First-principles data

GeSb2Se2Te2, sheet by r2SCAN (remark: doubtful: it includes the strain energy of another functional's geometry) → enthalpy of formation -0.1 eV/atom